DFT results

According to r²SCAN, Rh5B [Cmcm] has an average volume per atom of 12.6 Å^3/atom.

At the r2SCAN+U level, Na2Li3Fe5O10 [Pm] shows an average volume per atom of 9.8 Å^3/atom.